First-principles data

crystal	case	method	remark	C_Q(¹⁷O) [MHz]
amorphous InGaZnO4 generated with a cooling rate of 3 K/ps	O atom (bonded to 1 Ga and 2 Zn; 3.70 Å from the defect) at interstitial H (charge -1; as a hydroxyl; nearest metals Ga at 2.4 Å, Zn at 2.5 Å, Zn at 2.9 Å, Zn at 2.9 Å and Ga at 3.1 Å)	HSE06 on r²SCAN geometries	such values missed their lab check; a learned potential made the glass; metals trap two of the electrons, and in HSE06 such forms are almost never as stable as charge +1	3.61